{"formula": "hydroxylated m-HfO₂(1̄11) slab with 2.3 singly coordinated and 2.3 bridge-bonded OH groups per nm² of surface", "case": "C atom (bonded to 4 C; one of 2 alike) of intact adsorbed 2,2,6,6-tetramethyl-3,5-heptanedione (enol), coverage 0.57 per nm²", "xc": "r2SCAN+rVV10", "remark": "at best metastable, as a reacted form is lower", "shortest bond length C-C [Å]": 1.52, "longest bond length C-C [Å]": 1.54, "height above the adsorbate-free surface's top heavy atom [Å]": 2.6}